Compound  Case  Method  Remark  EB(I 3d5/2) (EF = 0, calibrated to one experimental line) [eV]
bare Ru(0001) surface  I atom (bonded to Hf, and to 3 Ru of the surface; one of 2 alike) of intact adsorbed HfI4, coverage 0.99 per nm²  RPBE ΔSCF on r2SCAN+rVV10 geometries  its lab check passed, but had no case like this; partly dissociated, with a bond stretched by over 18%  620.34